## low-density amorphous structure of InGaZnO4 at 5.24 grams per cubic centimetre, O vacancy (charge +1; the missing O was bonded to 2 In and 2 Zn; nearest metals In at 1.8 Å, In at 2.1 Å, Zn at 2.2 Å, Zn at 2.3 Å and Ga at 3.4 Å)
LAK on r2SCAN geometries results
remark: not checked against measurements; a learned potential made the glass; this form is never the stable one in HSE06
standard deviation of the whole ESR pattern from In, Ga and H hyperfine splittings: 339.3 mT
standard deviation of the whole ESR pattern from In, Ga and H hyperfine splittings (without the nucleus that adds most): 14.0 mT
participation ratio of the spin (as a share of a cell of about 170 atoms): 0.042

## Ga2O3 in the amorphous state, O vacancy holding one H (charge 0; as H on metal; the missing O was bonded to 3 Ga; nearest metals Ga at 1.7 Å, Ga at 1.8 Å, Ga at 2.4 Å, Ga at 3.0 Å and Ga at 3.2 Å)
LAK on r2SCAN geometries results
remark: not checked against measurements; a learned potential made the glass; this form is never the stable one in HSE06
standard deviation of the whole ESR pattern from In, Ga and H hyperfine splittings: 64.9 mT
standard deviation of the whole ESR pattern from In, Ga and H hyperfine splittings (without the nucleus that adds most): 45.8 mT
participation ratio of the spin (as a share of a cell of about 180 atoms): 0.040

## amorphous Ga-Zn oxide (Ga:Zn = 1:1), interstitial H (charge 0; as H on metal; nearest metals Zn at 1.7 Å, Zn at 1.8 Å, Ga at 3.2 Å, Ga at 3.3 Å and Ga at 3.3 Å)
r2SCAN results
remark: not checked against measurements; a learned potential made the glass; the structure isn't a minimum in HSE06; this form is never the stable one in HSE06
standard deviation of the whole ESR pattern from In, Ga and H hyperfine splittings: 12.9 mT
standard deviation of the whole ESR pattern from In, Ga and H hyperfine splittings (without the nucleus that adds most): 1.4 mT
participation ratio of the spin (as a share of a cell of about 160 atoms): 0.057